First-principles data

## monoclinic HfO2 (space group P21/c), Mg on Hf's site next to Sn on Hf's site, charge -1, spin 1/2, about C1 symmetry, nucleus: Mg with 6 O at 2.01 to 2.25 Å, part of the defect, 2.17 Å from the atom with the most spin
HSE06 results
remark: this charge is never the stable one; the isotropic part lacks core polarization
isotropic ²⁵Mg hyperfine coupling a: 2.00 MHz
axial ²⁵Mg hyperfine coupling b (A∥ = a + 2b): -0.25 MHz

## α-quartz-type SiO₂(10-10) with a vicinal silanol density of 7.6 per nm², In atom (bonded to 3 C, and to O of the surface) of intact adsorbed InMe3, at a coverage of 0.76/nm²
r2SCAN on r2SCAN+rVV10 geometries results
Bader charge of In (ground state): 1.28 e
Bader charge of In (with the core hole, counting its charge): 1.66 e
adsorbate's gain of Bader electrons with the core hole (which overstates the charge transfer): 0.09